| Crystal | Symmetry | Functional | Remark | Enthalpy of mixing ΔH$_{mix}$ from the I4/mmm end members MgPt$_{2}$Ga and CdPt$_{2}$Ga [meV atom⁻¹] |
|---|---|---|---|---|
| ordered Mg$_{0.5}$Cd$_{0.5}$Pt$_{2}$Ga | Cmmm | DFT (r2SCAN) | doubtful: the cell and its end members may not have kept one structure | 4.850 |